DFT results

According to r2SCAN, Pt3Y3Si2 [Pnma] has a closest Pt–Si contact distance of 2.38 Å and a closest Y–Pt contact distance of 2.90 Å.